Calculated properties

Cu₇GaAl₄ intermetallic (space group P1̄, No. 2) | DFT-r2SCAN | lattice parameter a: 4.644 Å | unit-cell parameter b: 5.182 Å | lattice parameter c: 6.504 Å
Hf₃Zr₂S₅Se₅ (space group P3m1, No. 156), neutral sulfur antisite on the selenium site (S_Se) (site 1 of 5), 45-atom host supercell, chemical potentials taken from the elemental phases | r2SCAN+D3(BJ) | formation energy E_f: -0.48 eV